Simulation summary

Compound, Space group, Case, Theory, Result
GaSe, -, "two-dimensional crystal, in the GaS lattice", HSE06@PBE, "calculated direct gap E_g,dir 3.714 eV"
In2GaSb3, "Imm2, #44", -, r2SCAN meta-GGA, lowest zone-centre optic mode frequency (negative when imaginary) 43.42 1/cm